Simulation summary

## Pd-Pt compound PdPt5 (C2/m, monoclinic), fixed CoPt5 cell
r2SCAN results
mean density of states in a window of roughly ±0.2 eV centred on E_F: 1.611 states/eV per atom